compound & case & method & remark & ΔEB(Mg 2p3/2) relative to the substrate line [eV] \\
\hline
clean (100) surface of MgO & surface Mg atom (bonded to 5 O; 2.2 Å below the adsorbate-free surface's top heavy atom) beside intact adsorbed Si2Cl6, adsorbate coverage of 0.71 per nm² & HSE06 ΔSCF on r2SCAN+rVV10 geometries & its lab check passed, but had no case like this; a bond of the surface opens & 0.48 \\